Q: What does GGA-PBEsol give for Al self-diffusion along the Σ19 (331)[1-10] symmetric tilt grain boundary in fcc Al (remark: the same calculation in r2SCAN missed its lab check)?
A: The migration barrier of the Al vacancy (along [1-10]) is 0.26 eV, the migration barrier of the Al vacancy (along [11-6]) is 0.64 eV and the migration barrier of the Al self-interstitial (along [1-10]) is 0.27 eV.